Q³ α-cristobalite SiO2(101) surface (4.9 SiOH nm⁻²), band of the skeletal bend at CH bonded to two C and Hf (mixed with the skeletal bend at C bonded to three C and Hf; Hf-C stretch of CH bonded to two C and Hf; the 3rd highest in wavenumber of 3 such; one mode per cell) at the reacting site after the step O-H* + Hf(MeCp)2Me(OMe) → O-Hf(MeCp)Me(OMe)* + MeCpH, 1.6 nm² cell / PBEsol (remark: such values missed their lab check in r2SCAN+rVV10; the product may have lower forms) / wave number (harmonic): 347 cm⁻¹